compound  space group  system  method  unpaired-spin count for q = +2  unpaired-spin count for q = +1  unpaired-spin count for q = 0  unpaired-spin count for q = -1  unpaired-spin count for q = -2  unpaired-spin count for q = -3
Mg3CdTe4  P-43m  P on Cd's site, an ordered alloy  r²SCAN+rVV10  1  0.0  1  0.0  1  0.0